Simulation summary

compound; space group; system; theory; remark; result
BaAgAlH6; F-43m; Zn substituting for Al, 1 in 4; TPSS; doubtful: it includes the strain energy of another functional's geometry; substitution energy 1.72 eV
CSi5; P2/m; V_Si (q = 0) (site 3 of 5), 24-atom host supercell, Si-rich regime; PET-OMAD-S (machine-learned potential); -; formation energy 1.14 eV
W2CoPt4Cu; Pmmm; Au substituting for Cu, 1 in 4; optB88-vdW; -; "density of states within about 0.4 eV of the Fermi level 1.251 states/eV per atom; net spin moment of the cell 0.008 μB; largest spin moment on one atom 1.322 μB"
GaN2Sc; C2/m; (010) surface plane, 7.7 Å thick layer; DFT (LDA); doubtful: the cell's symmetry or starting geometry may have kept it from a lower structure; theoretical smallest direct gap 0.320 eV
Ge2Si2TaW; P4/mmm; (110) surface plane, 11.6 Å thick layer; HSE12s+SOC; -; theoretical band gap 0.00 eV
PSbSnZn; I212121; -; optPBE-vdW; -; theoretical gap between filled and empty levels 0.072 eV
As5BiY6; C2/m; -; BEEF-vdW; -; density of states within about 0.4 eV of the Fermi level 0.140 states/eV per atom
Ga4S3Se5Zn2; Pm; -; r2SCAN+D3(BJ); doubtful: it includes the strain energy of another functional's geometry; formation energy -0.68 eV per atom
TiMnPd6; P4/mmm; neutral Pd vacancy (next to 8 Pd and 4 Ti), 32-atom cell, from the pure elements; DFT-PBEsol; -; formation energy 1.97 eV
GaIn3Pd8Sc2Zn2; Immm; -; MACE-MPA-0 (machine-learned potential); doubtful: it relaxed to a cell whose proportions differ from the given one's by over 8%; "transverse speed of sound in a polycrystal 1.755 km/s; elastic Debye temperature 231.0 K"
Nb2Se6Ti; -; As_Se (next to 1 Nb and 2 Ti) in a sheet, site fraction 1/18; DFT (LDA); doubtful: it includes the strain energy of another functional's geometry; substitution energy 1.38 eV
AuC2Li; P-6m2; Cd_Au, site fraction 1/12; r2SCAN-L; doubtful: it includes the strain energy of another functional's geometry; substitution energy 0.62 eV
Sb2Se2Te; R3m; P_Sb (next to 3 Se and 3 Te), site fraction 1/14; r2SCAN+D3(BJ); -; "theoretical widest gap near the Fermi level 0.405 eV; theoretical gap between filled and empty levels 0.405 eV"
NbW4Mo; P3m1; (11-20) surface, 9.0 Å film; DFT-PBEsol; -; surface energy 3.33 J/m²
N2SSbTi4; P-6m2; -; DFT-PBEsol; -; volume 12.9 Å³ per atom
CrHf2N3; Immm; (001) surface plane, 9.2 Å thick layer; DFT-r2SCAN; -; "density of states within about 0.2 eV of the Fermi level 0.260 states/eV per atom; spin polarisation near the Fermi level 17.64 %; largest spin moment on one atom 2.572 μB"